Computed values

| Compound | Space group | Case | Method | Result |
|---|---|---|---|---|
| titanium boride TiB4 | Immm | - | DFT-PBE | bulk elastic modulus 223 GPa |
| Mn2CrBr2Cl4 | P2_1/c | - | r2SCAN+U+rVV10 | mass per unit volume 3.67 g/cc |
| CoCr2Se4 | C2/m | - | r2SCAN+rVV10 | enthalpy of formation -0.68 eV atom⁻¹ |
| rubidium potassium bromide Rb2K5Br7 | Immm | - | r2SCAN+rVV10 | mass per unit volume 2.82 g/cc; decomposition energy (negative if stable) 40 meV/atom; E_coh per atom 3.13 eV atom⁻¹ |
| Au3BO3 | R-3c | - | DFT (r2SCAN) | V/N 14.5 Å³ per atom |
| intermetallic U2Ru2Sn | P4/mbm | - | DFT (r2SCAN) | V/N 20.2 Å³ per atom |
| ReGaSi | P4/nmm | - | DFT (r2SCAN) | V/N 13.6 Å³ per atom |
| Nb2S | P4/nmm | - | r2SCAN+rVV10 | calculated electronic band gap 0.00 eV |
| GeAsTe | R3m | - | DFT (r2SCAN) | enthalpy of formation 0.07 eV atom⁻¹ |
| RbSb2O5F | Cm | - | r2SCAN+rVV10 | mass per unit volume 4.67 g/cc; decomposition energy (negative if stable) 53 meV/atom; E_coh per atom 4.23 eV atom⁻¹ |
| cobalt gallium telluride CoGa2Te4 | I-4 | double counting: following, kelvin: 600 | PBEsol+DMFT at 600 K, paramagnetic | DMFT band gap in the paramagnetic phase 1.3 eV; largest long-time local moment (z component, paramagnetic DMFT) 2.8 μB; largest DMFT instantaneous local moment m_inst along the spin quantisation axis 2.87 μB |
| rubidium titanium bromide RbTiBr3 | P6_3/mmc | - | r2SCAN+rVV10 | V/N 29.9 Å³ per atom |